* O1 P3 S4 Sc8 [R3̄m], iodine on the sulfur site (site 1 of 2), 1-in-8 replacement: HSE06 density of electronic states g(E) within roughly 0.4 eV on either side of the Fermi level 0.331 states/eV per atom
* Al3 Co4 Mn1 [R3̄m]: PBEsol density of electronic states g(E) within roughly 0.4 eV on either side of the Fermi level 0.571 states/eV per atom, spin polarization near EF 49.55 %, largest local magnetic moment (spin contribution) 2.743 Bohr magnetons
* Hf1 Ir1 Nb2 O8 [Cmmm], neutral interstitial oxygen, 24-atom supercell: PBEsol density of electronic states g(E) within roughly 0.4 eV on either side of the Fermi level 0.141 states/eV per atom
* Co2 Ga1 Ge1 [Fm3̄m], neutral gallium vacancy, 32-atom supercell: BEEF-vdW density of electronic states g(E) within roughly 0.4 eV on either side of the Fermi level 0.567 states/eV per atom, spin polarization near EF 22.25 %, net spin magnetization integrated over the cell 7.953 Bohr magnetons, largest local magnetic moment (spin contribution) 0.558 Bohr magnetons
* Ba2 Ge4 In1 Pt2 Sn1 [P4mm]: BEEF-vdW density of electronic states g(E) within roughly 0.4 eV on either side of the Fermi level 0.370 states/eV per atom
* Hf4GaSnN2 [P-6m2], neutral Ga-on-Hf antisite (site 1 of 2), 32-atom cell: mBEEF density of electronic states g(E) within roughly 0.4 eV on either side of the Fermi level 0.360 states/eV per atom
* alpha-Pt₂Si, zinc on the platinum site, 1-in-16 replacement: HSE06 density of electronic states g(E) within roughly 0.4 eV on either side of the Fermi level 0.239 states/eV per atom
* BaSrMg2Si2 [P4mm]: HSEsol density of electronic states g(E) within roughly 0.4 eV on either side of the Fermi level 0.071 states/eV per atom
* Mo2 Nb3 W1 [Cmmm], neutral niobium vacancy (next to 6 Mo and 2 Nb), 24-atom supercell: HSE12 density of electronic states g(E) within roughly 0.4 eV on either side of the Fermi level 0.631 states/eV per atom
* C1 Hf6 N6 V1 [I4/mmm], tungsten on the hafnium site (site 3 of 3), doped with 16.7% tungsten: MS-B86bl density of electronic states g(E) within roughly 0.4 eV on either side of the Fermi level 0.418 states/eV per atom
* Ta4V4Ga3Ge [P2/m]: r2SCAN+SOC density of electronic states g(E) within roughly 0.4 eV on either side of the Fermi level 0.666 states/eV per atom, alloy formation enthalpy from the Imma parent compounds TaVGa and TaVGe -11.41 meV per atom
* Cu5 Pd1 Zn6 [C2/m], indium on the zinc site (next to 6 Cu, 2 Pd and 4 Zn), 1-in-18 replacement: LDA density of electronic states g(E) within roughly 0.4 eV on either side of the Fermi level 0.249 states/eV per atom
* Au8 Ga3 Sn2 [C2/m]: MS1 density of electronic states g(E) within roughly 0.4 eV on either side of the Fermi level 0.302 states/eV per atom
* ordered TiSi₀.₅Ge₁.₅ [C222], tin on the silicon site, 1-in-6 replacement: HSE12 density of electronic states g(E) within roughly 0.4 eV on either side of the Fermi level 0.264 states/eV per atom
* Ba2Au3SnSb4 [C222]: SOGGA11 density of electronic states g(E) within roughly 0.4 eV on either side of the Fermi level 0.329 states/eV per atom
* CuSn2Sb3 [Cc], Pb substituting for Sn (site 2 of 2), 1 in 12: LDA density of electronic states g(E) within roughly 0.4 eV on either side of the Fermi level 0.181 states/eV per atom
* Ca1 P2 Pt7 Sb2 [I4/mmm]: BLYP (remark: doubtful: the average over energy may be far from the value at the Fermi level itself, and can even change the other way) density of electronic states g(E) within roughly 0.4 eV on either side of the Fermi level 0.350 states/eV per atom
* Zr6IrSb2 [P-62m], As substituting for Sb, 8.33% As: BEEF-vdW density of electronic states g(E) within roughly 0.4 eV on either side of the Fermi level 0.841 states/eV per atom
* In5BN3P3 [P3m1], Mg substituting for In (site 4 of 5), 20% Mg: TM density of electronic states g(E) within roughly 0.4 eV on either side of the Fermi level 0.284 states/eV per atom
* Fe1 Rh2 S4 [I4₁/amd]: WC density of electronic states g(E) within roughly 0.4 eV on either side of the Fermi level 0.563 states/eV per atom
* Ca1 Cu1 O2 [Cmcm], neutral copper vacancy, 32-atom supercell: N12 density of electronic states g(E) within roughly 0.4 eV on either side of the Fermi level 0.147 states/eV per atom
* Sr2Pd3InSn4 [P-4m2], neutral In interstitial, 30-atom cell: BEEF-vdW density of electronic states g(E) within roughly 0.4 eV on either side of the Fermi level 0.372 states/eV per atom
* Fe2 N1 Ni1 Pt1 [P4/mmm], cobalt on the iron site, 1-in-12 replacement: BEEF-vdW density of electronic states g(E) within roughly 0.4 eV on either side of the Fermi level 0.843 states/eV per atom, spin polarization near EF -62.72 %, net spin magnetization integrated over the cell 36.48 Bohr magnetons, largest local magnetic moment (spin contribution) 2.701 Bohr magnetons
* La3Ag5Zn6 [C2/m], neutral C interstitial, 28-atom cell: HSE06 density of electronic states g(E) within roughly 0.4 eV on either side of the Fermi level 0.422 states/eV per atom